| formula | symmetry | method | result | measured |
|---|---|---|---|---|
| Rb4H4Te2O10·10H2O | P-1, triclinic | r²SCAN | elastic constant (C44) 10.4 GPa; elastic constant (C55) 15.6 GPa; elastic constant (C66) 9.7 GPa; elastic constant (C14) 0.2 GPa; elastic constant (C15) 2.1 GPa; elastic constant (C16) -0.3 GPa | - |
| ZrScP | P-62m, hexagonal | r²SCAN | electrons per atom (filled shells, Sc 3d) 2.0; band centre from the Fermi level (filled shells, Sc 3d) -1.71 eV; electrons per atom (filled shells, Zr 4d) 3.2; band centre from the Fermi level (filled shells, Zr 4d) -1.65 eV; electrons per atom (filled shells, P 3p) 3.8; band centre from the Fermi level (filled shells, P 3p) -3.77 eV | - |
| lead zirconate titanate 50/50 | R3m, rhombohedral | r²SCAN | bulk modulus 130 GPa | PbZr0.5Ti0.5O3 (alloy): bulk modulus = 76 GPa (ceramic, sample possibly porous) |
| Ta5Nb2Co6 | R-3m | r²SCAN | states at the Fermi level 0.89 per eV per atom | - |
| Al6Au3Co | P3m1, trigonal | r²SCAN | colour CIELAB (L*) 78; colour CIELAB (a*) -2; colour CIELAB (b*) -1; colour CIELAB (C*) 2 | - |
| Np3AgCs2S8 | P1, triclinic | r2SCAN+rVV10 shifted to the HSE06 gap | refractive index at 589 nm (at 49° from b) 2.18; refractive index at 589 nm (at 37° from a) 2.31; refractive index at 589 nm (at 39° from c) 2.27 | - |
| Sn3Ti5Hf | P6_3/mcm, hexagonal | r²SCAN | volume 18.8 Å³/atom | - |
| Cs4NaHf3H2F19 | P21/m | HSE | theoretical least direct gap 9.17 eV; theoretical band gap with spin-orbit coupling 9.16 eV; theoretical least direct gap with spin-orbit coupling 9.16 eV | - |